[r2SCAN+D3(BJ)] Cs2LiAuF6 (#139), +4.5% [110]/[001] shear strain (remark: without LO-TO splitting): top optical phonon = 590 cm-1
[optB88-vdW] Cu3Ag (#139): energy of formation = 0.08 eV/atom